DFT results

DFT (PBEsol) gives orthorhombic Zn₅Se₃Te₂ (Imm2, No. 44) a lowest zone-centre optic mode frequency (negative when imaginary) of 50.71 cm⁻¹.
DFT (PBEsol) predicts that MnAuZn2 (P4/mmm) has a lowest zone-centre optic mode frequency (negative when imaginary) of 76.29 cm⁻¹.